First-principles data

| Formula | Symmetry | System | Method | Remark | Result |
|---|---|---|---|---|---|
| Al5Zn | P-6m2 | - | LAK | - | density of states within about 0.2 eV of the Fermi level 0.344 states/eV per atom |
| MgCN2 | #166 | - | HSE06 | - | calculated smallest direct gap 5.929 eV |
| YScIn2N4 | R3m | -3% uniaxial strain along [0001] | HSE06 | - | calculated smallest direct gap 2.672 eV |
| TiGeO4 | #119 | -1% (001) biaxial strain | r²SCAN | - | energy relative to the unstrained cell 2.200 meV/atom; mean in-plane stress, positive in tension -3.328 GPa |
| WH | #194 | - | LDA | - | volume 8.6 Å³ per atom |
| HfV2O4 | #141 | - | HSE06 | - | volume 10.4 Å³ per atom |
| BaYAgS2Se | #63 | - | PBEsol | - | volume 24.6 Å³ per atom |
| CsGaH2 | #63 | - | TM | doubtful | mean electron mass 0.14 electron masses |
| In3Ga3P4Sb2 | #156 | - | PBEsol | - | shear modulus (Hill average) 31.86 GPa; Young's modulus (Hill average) 81.43 GPa; elastic constant C11 108.0 GPa; elastic constant C12 38.31 GPa; elastic constant C13 33.03 GPa; elastic constant C33 125.9 GPa |
| P2Te2O7 | C2/m | - | PBEsol | - | calculated smallest direct gap 1.420 eV |
| BaSrF2 | #166 | - | LDA | - | volume 26.4 Å³ per atom |
| Mg3CdSTe3 | #160 | - | AM05 | - | calculated band gap 1.63 eV |